DFT results

We ran r2SCAN with HSE06 band edges on As on Si's site in beta-Si3N4 [P63/m] (in the growth that favours it most, with chemical potentials relative to the elements of 0 eV for As and -1.6 eV for Si) (remark: not checked against measurements) and found that its formation energy (charge +1, Fermi level at VBM) is 1.21 eV, its formation energy (charge 0, Fermi level at VBM) is 4.77 eV, its formation energy (charge -1, Fermi level at VBM) is 7.42 eV, its formation energy (charge -2, Fermi level at VBM) is 12.43 eV and its defect formation enthalpy with the Fermi energy at midgap is 4.09 eV.

When B on Ga's site in GaAl7N8 [Cm] (an ordered alloy, in the growth that favours it most, with chemical potentials relative to the elements of -1.45 eV for B and 0 eV for Ga) is calculated with r2SCAN with HSE06 band edges (remark: not checked against measurements), the formation energy (charge +2, Fermi level at VBM) is 2.35 eV, the formation energy (charge +1, Fermi level at VBM) is 1.96 eV, the formation energy (charge 0, Fermi level at VBM) is 2.04 eV, the formation energy (charge -1, Fermi level at VBM) is 7.95 eV, the formation energy (charge -2, Fermi level at VBM) is 13.46 eV and the defect formation enthalpy with the Fermi energy at midgap is 2.04 eV.

When Pt at the Al position (Pt_Al) in alpha-aluminium oxide (in the growth that favours it most, with chemical potentials relative to the elements of 0 eV for Pt and -6.62 eV for Al) is calculated with r2SCAN with HSE06 band edges (remark: an unsure finite-size correction; not checked against measurements), the formation energy (charge -3, Fermi level at VBM) is 20.03 eV.

When interstitial Mg (Mgᵢ) in β-gallia [C2/m, No. 12] (in the growth that favours it most, with chemical potentials relative to the elements of -2.95 eV for Mg) is calculated with r2SCAN with HSE06 band edges + a hydrogenic model with r2SCAN's band mass (remark: a lower state may be missing; not checked against measurements), the formation energy (charge +1, Fermi level at VBM) is 0.90 eV and the formation energy (charge 0, Fermi level at VBM) is 5.07 eV.

We ran r2SCAN with HSE06 band edges on Ge at the Cu position (Ge_Cu) in cuprite dicopper oxide (in the growth that favours it most, with chemical potentials relative to the elements of -2.31 eV for Ge and 0 eV for Cu) (remark: not checked against measurements) and found that its formation energy (charge +1, Fermi level at VBM) is 2.12 eV, its formation energy (charge 0, Fermi level at VBM) is 3.58 eV, its formation energy (charge -1, Fermi level at VBM) is 4.82 eV and its defect formation enthalpy with the Fermi energy at midgap is 3.14 eV.

We ran r2SCAN with HSE06 band edges on Al at the Hf position (Al_Hf) in ordered Hf₀.₅Zr₀.₅O₂ [P2₁, No. 4] (an ordered alloy, in the growth that favours it most, with chemical potentials relative to the elements of -6.62 eV for Al and -9.21 eV for Hf) (remark: not checked against measurements) and found that its formation energy (charge +1, Fermi level at VBM) is 1.42 eV, its formation energy (charge 0, Fermi level at VBM) is 2.65 eV, its formation energy (charge -1, Fermi level at VBM) is 3.75 eV and its defect formation enthalpy with the Fermi energy at midgap is 0.89 eV.

When interstitial Al in cubic Y2O3 [Ia-3] (with the pure elements as reservoirs) is calculated with HSE (remark: a lower state may be missing; not checked against measurements), the formation energy (charge -1, Fermi level at VBM) is 9.62 eV.

We ran r2SCAN with HSE06 band edges on interstitial Fe (Feᵢ) in GaP (gallium(III) phosphide) (in the growth that favours it most, with chemical potentials relative to the elements of -0.09 eV for Fe) (remark: a lower state may be missing; not checked against measurements) and found that its formation energy (charge +2, Fermi level at VBM) is 1.10 eV, its formation energy (charge +1, Fermi level at VBM) is 1.47 eV, its formation energy (charge 0, Fermi level at VBM) is 2.83 eV, its formation energy (charge -1, Fermi level at VBM) is 5.18 eV, its formation energy (charge -2, Fermi level at VBM) is 7.76 eV and its defect formation enthalpy with the Fermi energy at midgap is 2.60 eV.

When interstitial Ru in rhombohedral YOF [R-3m] (with the pure elements as reservoirs) is calculated with HSE (remark: a lower state may be missing; an unsure finite-size correction; a hybrid suits this metal reservoir poorly; not checked against measurements), the formation energy (charge +5, Fermi level at VBM) is -5.08 eV.

When interstitial Co (Coᵢ) in rutile titania [P4₂/mnm, No. 136] (in the growth that favours it most, with chemical potentials relative to the elements of 0 eV for Co) is calculated with r2SCAN with HSE06 band edges (remark: a lower state may be missing; not checked against measurements), the formation energy (charge +4, Fermi level at VBM) is -6.99 eV, the formation energy (charge +3, Fermi level at VBM) is -6.25 eV, the formation energy (charge +2, Fermi level at VBM) is -4.03 eV, the formation energy (charge +1, Fermi level at VBM) is -1.46 eV and the defect formation enthalpy with the Fermi energy at midgap is -1.18 eV.

When interstitial Ag (Agᵢ) in romarchite (stannous oxide) (in the growth that favours it most, with chemical potentials relative to the elements of 0 eV for Ag) is calculated with r2SCAN+rVV10 with HSE06 band edges + a hydrogenic model with r2SCAN's band mass (remark: an unsure finite-size correction; a lower state may be missing; not checked against measurements), the formation energy (charge 0, Fermi level at VBM) is 2.36 eV.

When P at the O position (P_O) in HfO₂ (hafnium dioxide) [Pca2₁, No. 29] (on the 4a site with 3 Hf + 1 O neighbours at a mean 2.21 Å, in the growth that favours it most, with chemical potentials relative to the elements of -0.16 eV for P and -4.32 eV for O) is calculated with r2SCAN with HSE06 band edges (remark: an unsure finite-size correction; not checked against measurements), the formation energy (charge +7, Fermi level at VBM) is -13.77 eV, the formation energy (charge +5, Fermi level at VBM) is -8.94 eV and the formation energy (charge +4, Fermi level at VBM) is -5.84 eV.

We ran r2SCAN with HSE06 band edges + a hydrogenic model with r2SCAN's band mass on Zn on Ga's site in CuAu-ordered GaAlAs2 [P-4m2] (an ordered alloy, in the growth that favours it most, with chemical potentials relative to the elements of -0.22 eV for Zn and -0.68 eV for Ga) (remark: not checked against measurements) and found that its formation energy (charge 0, Fermi level at VBM) is 0.77 eV.

We ran r2SCAN with HSE06 band edges + a polaron self-interaction correction on Gd at the Al position (Gd_Al) in ordered In₀.₁₂₅Al₀.₈₇₅N [Cm, No. 8] (an ordered alloy, on the 2a site with 4 N neighbours at a mean 1.91 Å, with chemical potentials relative to the elements of -3.45 eV for Gd and -3.06 eV for Al) (remark: not converged with the cell's size; the guest's 4f shell is frozen; not checked against measurements) and found that its formation energy (charge +1, Fermi level at VBM) is 1.35 eV.

When interstitial Li (Liᵢ) in ordered Ge₀.₂₅Si₀.₇₅ [P4̄m2, No. 115] (an ordered alloy, in the growth that favours it most, with chemical potentials relative to the elements of -0.6 eV for Li) is calculated with r2SCAN with HSE06 band edges (remark: a lower state may be missing; not checked against measurements), the formation energy (charge +1, Fermi level at VBM) is 0.04 eV and the defect formation enthalpy with the Fermi energy at midgap is 0.50 eV.

We ran r2SCAN with HSE06 band edges on Cd on Si's site in 4H-SiC [P63mc] (on the 2b site with 4 C neighbours at a mean 1.89 Å, in the growth that favours it most, with chemical potentials relative to the elements of 0 eV for Cd and -0.59 eV for Si) (remark: not converged with the cell's size; not checked against measurements) and found that its formation energy (charge 0, Fermi level at VBM) is 5.61 eV, its formation energy (charge -1, Fermi level at VBM) is 6.79 eV, its formation energy (charge -2, Fermi level at VBM) is 8.42 eV and its defect formation enthalpy with the Fermi energy at midgap is 5.22 eV.

When interstitial C in B-Nb2O5 [C2/c] (in the growth that favours it most, with chemical potentials relative to the elements of 0 eV for C) is calculated with r2SCAN with HSE06 band edges (remark: a lower state may be missing; not checked against measurements), the formation energy (charge +4, Fermi level at VBM) is -9.60 eV, the formation energy (charge +2, Fermi level at VBM) is -2.40 eV, the formation energy (charge +1, Fermi level at VBM) is 1.01 eV, the formation energy (charge 0, Fermi level at VBM) is 4.45 eV and the defect formation enthalpy with the Fermi energy at midgap is -1.47 eV.

We ran r2SCAN with HSE06 band edges on Ni at the Zr position (Ni_Zr) in baddeleyite (zirconium oxide) (in the growth that favours it most, with chemical potentials relative to the elements of -1.31 eV for Ni and -9.04 eV for Zr) (remark: an unsure finite-size correction; not checked against measurements) and found that its formation energy (charge -4, Fermi level at VBM) is 16.54 eV.

We ran HSE on Pt at the Ga position (Pt_Ga) in ZnInGaO₄ (IGZO) [R3m, No. 160] (with the pure elements as reservoirs) (remark: not converged with the cell's size; a hybrid suits this metal reservoir poorly; not checked against measurements) and found that its formation energy (charge +2, Fermi level at VBM) is 4.55 eV.

We ran r2SCAN with HSE06 band edges on Ga at the Ce position (Ga_Ce) in ceria (cerium(IV) oxide) [Fm3̄m, No. 225] (in the growth that favours it most, with chemical potentials relative to the elements of -3.57 eV for Ga and -8.97 eV for Ce) (remark: not checked against measurements) and found that its formation energy (charge +3, Fermi level at VBM) is 0.17 eV, its formation energy (charge +2, Fermi level at VBM) is 0.72 eV, its formation energy (charge +1, Fermi level at VBM) is 1.70 eV, its formation energy (charge 0, Fermi level at VBM) is 3.80 eV, its formation energy (charge -1, Fermi level at VBM) is 4.64 eV and its defect formation enthalpy with the Fermi energy at midgap is 2.82 eV.

When Re at the Mo position (Re_Mo) in molybdenite (molybdenum(IV) sulfide) [P6₃/mmc, No. 194] (with chemical potentials relative to the elements of 0 eV for Re and 0 eV for Mo) is calculated with r2SCAN+rVV10 with HSE06 band edges (remark: not checked against measurements), the formation energy (charge +1, Fermi level at VBM) is 0.90 eV, the formation energy (charge 0, Fermi level at VBM) is 1.99 eV, the formation energy (charge -1, Fermi level at VBM) is 3.45 eV and the defect formation enthalpy with the Fermi energy at midgap is 1.64 eV.

We ran r2SCAN with HSE06 band edges on interstitial Pd (Pdᵢ) in AlAs (aluminium arsenide) (in the growth that favours it most, with chemical potentials relative to the elements of -0.75 eV for Pd) (remark: a lower state may be missing; the defect may not keep this charge in a larger cell; an unsure finite-size correction; not checked against measurements) and found that its formation energy (charge +3, Fermi level at VBM) is 2.12 eV.

When Na at the Cd position (Na_Cd) in wurtzite cadmium(II) selenide (in the growth that favours it most, with chemical potentials relative to the elements of -1.98 eV for Na and -1.42 eV for Cd) is calculated with r2SCAN+rVV10 with HSE06 band edges (remark: not checked against measurements), the formation energy (charge +1, Fermi level at VBM) is 1.64 eV, the formation energy (charge -1, Fermi level at VBM) is 1.54 eV and the defect formation enthalpy with the Fermi energy at midgap is 0.75 eV.

When interstitial Ar in rhombohedral BaTiO3 [R3m] (in the growth that favours it most, with chemical potentials relative to the elements of 0 eV for Ar) is calculated with r2SCAN with HSE06 band edges (remark: a lower state may be missing; the guest may have taken a host atom's site; not checked against measurements), the formation energy (charge +3, Fermi level at VBM) is 2.32 eV, the formation energy (charge +2, Fermi level at VBM) is 3.13 eV, the formation energy (charge 0, Fermi level at VBM) is 7.93 eV and the defect formation enthalpy with the Fermi energy at midgap is 7.09 eV.

When S at the Si position (S_Si) in beta-moly disilicide [P6₂22, No. 180] (in the growth that favours it most, with chemical potentials relative to the elements of -1.29 eV for S and -0.49 eV for Si) is calculated with r2SCAN with HSE06 band edges (remark: an unsure finite-size correction; not checked against measurements), the formation energy (charge +2, Fermi level at VBM) is 3.08 eV, the formation energy (charge +1, Fermi level at VBM) is 3.31 eV, the formation energy (charge 0, Fermi level at VBM) is 3.54 eV, the formation energy (charge -2, Fermi level at VBM) is 4.52 eV and the defect formation enthalpy with the Fermi energy at midgap is 3.54 eV.

We ran r2SCAN with HSE06 band edges on Se at the O position (Se_O) in ZnO (zinc(II) oxide) (in the growth that favours it most, with chemical potentials relative to the elements of -1.7 eV for Se and -3.28 eV for O) (remark: not checked against measurements) and found that its formation energy (charge +2, Fermi level at VBM) is 0.74 eV, its formation energy (charge 0, Fermi level at VBM) is 1.29 eV and its defect formation enthalpy with the Fermi energy at midgap is 1.29 eV.

We ran HSE on interstitial C (Cᵢ) in ZnSe (zinc(II) selenide) (with the pure elements as reservoirs) (remark: a lower state may be missing; not checked against measurements) and found that its formation energy (charge -1, Fermi level at VBM) is 7.76 eV.

We ran r2SCAN+rVV10 with HSE06 band edges on interstitial As (Asᵢ) in 2H-tungsten disulphide [P6₃/mmc, No. 194] (in the growth that favours it most, with chemical potentials relative to the elements of 0 eV for As) (remark: a lower state may be missing; not checked against measurements) and found that its formation energy (charge -3, Fermi level at VBM) is 9.70 eV and its defect formation enthalpy with the Fermi energy at midgap is 4.78 eV.

We ran r2SCAN with HSE06 band edges on B at the Si position (B_Si) in Si₂CN₄ (silicon carbodiimide nitride) [Aea2, No. 41] (with chemical potentials relative to the elements of -2.75 eV for B and -2.98 eV for Si) (remark: the host itself is unstable; the chemical potentials are unsure; not checked against measurements) and found that its formation energy (charge -1, Fermi level at VBM) is 4.12 eV and its defect formation enthalpy with the Fermi energy at midgap is 1.23 eV.

We ran HSE on In at the Nb position (In_Nb) in ferroelectric LN (with the pure elements as reservoirs) (remark: a hybrid suits this metal reservoir poorly; not checked against measurements) and found that its formation energy (charge -2, Fermi level at VBM) is 11.42 eV.

We ran r2SCAN with HSE06 band edges on interstitial Cr (Crᵢ) in cubic scandium(III) oxide [Ia3̄, No. 206] (in the growth that favours it most, with chemical potentials relative to the elements of 0 eV for Cr) (remark: a lower state may be missing; not checked against measurements) and found that its formation energy (charge +2, Fermi level at VBM) is -3.71 eV, its formation energy (charge +1, Fermi level at VBM) is -0.29 eV and its formation energy (charge 0, Fermi level at VBM) is 4.37 eV.

We ran r2SCAN with HSE06 band edges on B at the O position (B_O) in alpha-quartz silicon dioxide (in the growth that favours it most, with chemical potentials relative to the elements of -0.12 eV for B and -4.53 eV for O) (remark: not checked against measurements) and found that its formation energy (charge 0, Fermi level at VBM) is 4.28 eV, its formation energy (charge -1, Fermi level at VBM) is 9.61 eV and its formation energy (charge -2, Fermi level at VBM) is 15.96 eV.